DFT results

According to DFT-PBEsol, Ba2CdBi2 (Ibam) has a crystallographic density Dx of 6.95 g cm⁻³ and a total density of states (TDOS) at EF of 0.02 per eV per atom.
At the DFT-r2SCAN level, orthorhombic Y4NiSb4 (#71) shows a crystallographic density Dx of 6.14 g cm⁻³, a decomposition energy (negative if stable) of 34 meV per atom, a cohesive energy (E_coh) of 4.71 eV atom⁻¹ and a total density of states (TDOS) at EF of 0.12 per eV per atom.
At the DFT-r2SCAN level, hexagonal RhPb (#194) shows a crystallographic density Dx of 12.48 g cm⁻³, a cohesive energy (E_coh) of 4.27 eV atom⁻¹ and a total density of states (TDOS) at EF of 0.37 per eV per atom.
At the DFT-r2SCAN level, half-Heusler HfPdSn (F-43m) shows a crystallographic density Dx of 10.60 g cm⁻³, a decomposition energy (negative if stable) of -172 meV per atom and a cohesive energy (E_coh) of 5.35 eV atom⁻¹.
At the r2SCAN+rVV10 level, Ta2S3 (Pm) shows a crystallographic density Dx of 8.63 g cm⁻³, a cohesive energy (E_coh) of 6.37 eV atom⁻¹ and a total density of states (TDOS) at EF of 0.39 per eV per atom.
According to DFT-r2SCAN, trigonal B4AsP3 (#156) has a crystallographic density Dx of 3.61 g cm⁻³, a decomposition energy (negative if stable) of 24 meV per atom and a cohesive energy (E_coh) of 5.10 eV atom⁻¹.
At the r2SCAN+U level, tetragonal AgNiCoF6 (#84) shows a crystallographic density Dx of 4.89 g cm⁻³ and a decomposition energy (negative if stable) of 42 meV per atom.
According to DFT-r2SCAN, trigonal NbV2O6 (#162) has a crystallographic density Dx of 5.22 g cm⁻³, a cohesive energy (E_coh) of 6.39 eV atom⁻¹ and a total density of states (TDOS) at EF of 0.21 per eV per atom.
According to r2SCAN+rVV10, orthorhombic Tl2Ag2SnTe4 (#72) has a crystallographic density Dx of 7.31 g cm⁻³, a decomposition energy (negative if stable) of 30 meV per atom, a cohesive energy (E_coh) of 2.93 eV atom⁻¹ and a total density of states (TDOS) at EF of 0.06 per eV per atom.
According to r2SCAN+rVV10, orthorhombic AgTaI6 (#20) has a crystallographic density Dx of 5.79 g cm⁻³, a decomposition energy (negative if stable) of 44 meV per atom and a cohesive energy (E_coh) of 2.95 eV atom⁻¹.